Simulation summary

- Mo(NH)F4* → Mo(HF)NF3* on the Mo/N-terminated β-Mo2N(001) surface: rev-vdW-DF2 N–H distance in the transition state, breaking bond 1.33 Å, F-H bond length in the transition state (forming bond) 1.15 Å, ν‡ (magnitude of the imaginary frequency, fixed slab) 815 cm-1, transition-state net Bader charge of the adsorbate -1.60 e, ΔE_ZPE‡ for the forward reaction -0.13 eV
- Ti(NH)Br3(a) → TiNBr3(a) + H(a) on TiN(100)-N/Ti: rev-vdW-DF2 N–H distance in the transition state, breaking bond 1.39 Å, ν‡ (magnitude of the imaginary frequency, fixed slab) 1465 cm-1, transition-state net Bader charge of the adsorbate -0.93 e, ΔE_ZPE‡ for the forward reaction -0.11 eV